RPBE predicts that a Sb_2O≡Ga• centre near the interface of Al2O3 on Ga-terminated GaSb(001) (0.2 Å into the GaSb from interface 1, the upper cation-terminated (001) face of GaSb against Al2O3, total charge 0, reaction: Ga• + HF → Ga-F + H) (remark: one path at one site in one model; the released atom ends up bonded, not free; an end point may not be fully relaxed; a higher saddle may be missing; more than one step, with one saddle converged; not checked against measurements) has an apparent reaction barrier measured from the isolated neutral dangling bond and gaseous HF of 1.24 eV.
r2SCAN predicts that an In atom (with a share of the trapped electrons; neighbours O at 2.12, 2.13, 2.24 and 2.57 Å; nearest metal In at 2.86 Å; 1.87 Å from the defect) at an O vacancy (charge 0; the missing O was bonded to 4 In; nearest metals In at 1.9 Å, In at 2.1 Å, In at 2.3 Å, In at 2.8 Å and In at 3.9 Å) in In2O3 in the amorphous state (remark: a learned potential made the glass; the structure isn't a minimum in HSE06; it may ionize in a larger cell) has a change in atomic-sphere s occupancy Δn_s (same atom, with the defect minus without) of 0.13.
rev-vdW-DF2//r2SCAN+rVV10 gives the removal of one surface atom as SiF2(g) on Si(111)-(2×2) with adatoms and rest atoms and 7.8 HF nm⁻² adsorbed on the initially clean surface (simulation cell with a 1.53 nm² cross-section parallel to the surface) (remark: not checked against measurements; a rebuilt layer, which a real surface needn't reach; an upper bound) an energy required for removal at the least strongly held site found, any ligands being taken from the surface of 1.31 eV.
HSE06 (relaxed in HSE06) predicts that oxygen vacancy in amorphous mixed Sn–Zn oxide, metal ratio Sn:Zn = 1:2 (remark: a learned potential made the glass; not checked against measurements; the RPA puts such levels lower in energy; some of its traps are shallow in r2SCAN, and may ionise in a larger cell) has a std. dev. of the charge-state transition level ε(+2/0) over sites of 0.45 eV, a σ[ε(+2/0)] over sites, any downhill hops included for each charge state of 0.43 eV and a σ_sites of the +2/0 transition level, both charges at a single site of 0.30 eV.
PBEsol on r2SCAN geometries gives Ir at an interstitial site in Ni3Si (Pm-3m) (remark: not checked against measurements; it pushes an atom of Ni off its site) a dissolution energy of Ir, referenced to bulk Ir of 4.03 eV.
HSE06 on r2SCAN+rVV10 geometries predicts that charge-compensated Y/Ti co-doped polar orthorhombic HfO2 (Pca2_1) with Y on 12.5% and Ti on 6.25% of cation sites and vacancies on 3.12% of O sites (unstressed, one Hf26Y4Ti2O62 SQS, +P to −P along the lowest unconstrained path located, 32 f.u. switched) (remark: the polar phase is strongly distorted) has a calculated E_gap (at the transition state) of 4.67 eV.
PBEsol predicts that Ag at the coincidence-lattice interface between Rh(111) and Si-terminated 3C-SiC(111) (Γ = 1/0.75 atoms/nm², 4:3 interface supercell, twisted by 30°, SiC lattice strained 0.7% and 0.7%) (remark: the same calculation in r2SCAN missed its lab check; an idealized interface, with no sites tried inside the SiC; the conductor would break within itself first) has a ΔW_sep per solute atom (Rice-Wang), solute on the Rh fracture surface, negative for embrittlement of -0.73 eV.
r2SCAN predicts that P substitution for Si at the (101) TB of C54 TiSi2 (most stable solute position, coverage one atom per 0.80 nm², lattice setting a ≤ b ≤ c) has a smallest P-Ti spacing around the P solute of 2.48 angstrom, a smallest P-Si spacing around the P solute of 2.52 angstrom, a net atomic charge of the P solute (Bader) of -1.21 e and a volume of the Voronoi polyhedron around the P solute of 13.6 Å³.
r2SCAN predicts that a solute Zr atom at the [1-10] symmetric tilt CSL boundary Σ19(331) in FCC Cu (Cu substitutional site, 3.3 Å off the boundary plane, 1 solute/1.11 nm²) (remark: this method missed its lab check) has a segregation energy relative to a substitutional site in bulk Cu (negative = favorable segregation) of -0.27 eV.
transition-state theory on rev-vdW-DF2//r2SCAN+rVV10 gives the reaction Ge-H* + BCl3 → Ge-Cl* + BHCl2 (ligand's swap with surface hydrogen) on 2×1-reconstructed Ge(100) with each dimer atom terminated by one H (cell cross-section 1.28 nm² parallel to the surface) (remark: not checked against measurements) a log10(rate/s⁻¹) per free site from the gas at 1 Torr, 100 °C of -1.0, a log10(rate/s⁻¹) per free site from the gas at 1 Torr, 200 °C of -0.5, a log10(rate/s⁻¹) per free site from the gas at 1 Torr, 300 °C of -0.1, a log10(rate/s⁻¹) per free site from the gas at 1 Torr, 400 °C of 0.2, a log10 k (s⁻¹) for barrier crossing from the adsorbed state, 100 °C of 7.1 and a log10 k (s⁻¹) for barrier crossing from the adsorbed state, 200 °C of 8.3.
TASK predicts that the H interstitial near the interface between HfO2/SiO2 and Si0.75Ge0.25(001) strained to Si (0.1 Å into the Si0.75Ge0.25 from interface 1, the upper (001) face of Si0.75Ge0.25 against SiO2, bonded to 1 Ge + 1 Si at charge +1, bonded to 1 Si at charge -1) (remark: one site in one model; the same calculation in HSE06 missed its lab check) has a +1/0 CTL relative to the Si0.75Ge0.25 VBM of 0.34 eV and a 0/-1 CTL relative to the Si0.75Ge0.25 VBM of 0.41 eV.
RPBE molecular dynamics predicts that one impact of a neutral 15 eV Ar atom on GaN(0001) with three Cl for every four top Ga atoms (normal incidence, aimed 0.1 Å from the highest atom (Cl), path passing 0.13 Å from Cl 2.1 Å above the top and 0.40 Å from Ga at the top, slab at 0 K) (remark: not checked against measurements; one trajectory, not a mean) has an Ar projectile depth at deepest penetration (from the topmost host atom, positive downward) of -3.52 angstrom and an E_recoil,max (slab atoms) of 8.44 eV.
LAK on r2SCAN geometries gives a Zn atom (bonded to 4 O; 2.99 Å from the defect) at an O vacancy holding one H (charge -1; as H on metal; the missing O was bonded to 2 In, 1 Ga and 1 Zn; nearest metals In at 1.8 Å, In at 2.2 Å, Ga at 2.4 Å, Zn at 2.8 Å and Zn at 3.4 Å) in amorphous indium gallium zinc oxide with an atomic ratio of In:Ga:Zn = 2:1:3 (remark: such values missed their lab check; a learned potential made the glass; it may ionize in a larger cell; metals trap two of the electrons, and in HSE06 such forms are almost never as stable as charge +1; includes a lasting rearrangement of the glass) a zinc-67 quadrupolar coupling C_Q of 24.4 MHz.
r2SCAN gives an O atom (bonded to 2 In and 2 Zn; 3.10 Å from the defect) at interstitial H (charge -1; as H on metal; nearest metals Zn at 1.6 Å, In at 2.0 Å, Zn at 2.4 Å, Zn at 2.6 Å and Zn at 3.2 Å) in amorphous indium gallium zinc oxide with an atomic ratio of In:Ga:Zn = 5:1:6 (remark: not checked against measurements; a learned potential made the glass; usually not the lowest form at this charge; includes a lasting rearrangement of the glass; without the cell's charged background, about 0.2 eV higher per unit of positive charge; with the core hole its sign may differ) an initial-state O 1s core-level shift (CLS) from the mean O binding energy in the defect-free film of 0.03 eV and a change in the atom's initial-state O 1s binding energy on introducing the defect of 0.07 eV.
r2SCAN gives an O atom (bonded to 1 In, 1 Ga and 1 Zn; 3.85 Å from the defect) at interstitial H (charge -1; as a hydroxyl; nearest metals Ga at 2.3 Å, Zn at 2.4 Å, In at 3.0 Å, Ga at 3.1 Å and In at 3.1 Å) in amorphous indium gallium zinc oxide with an atomic ratio of In:Ga:Zn = 1:1:2 (remark: such values missed their lab check; a learned potential made the glass; it may ionize in a larger cell; metals trap two of the electrons, and in HSE06 such forms are almost never as stable as charge +1) a ¹⁷O QCC (C_Q) of 3.86 MHz and an EFG tensor asymmetry of 0.65.
transition-state theory on rev-vdW-DF2//r2SCAN+rVV10 gives the reaction N-H* + SiCl4 → N-SiCl3* + HCl (first ligand exchange) on NH2- and H-covered AlN(10-10), each outermost Al bearing one NH2 and each outermost N one H (cell cross-section 0.93 nm² parallel to the surface) (remark: r2SCAN+rVV10 missed its lab check on barriers; the products lie above the transition state; the saddle may be that of another motion) a log10 k (s⁻¹) for barrier crossing from the adsorbed state, 300 °C of 8.6 and a log10 k (s⁻¹) for barrier crossing from the adsorbed state, 400 °C of 9.2.